Calculated properties

EuInBr3 (europium indium bromide) in Cmcm
functional: r2SCAN+rVV10
effective density of valence states at 300 K: 3.2e+21 per cm³
distance to the next valence band of its spin: 0.00 eV
distance to the valence top of the other spin: 2.43 eV

Rb2AgAuBr6 (rubidium silver gold bromide) in I4/mmm
functional: r2SCAN+rVV10
mean Bader charge (Rb): 0.88 e
mean Bader charge (Ag): 0.55 e
mean Bader charge (Au): 0.49 e
mean Bader charge (Br): -0.47 e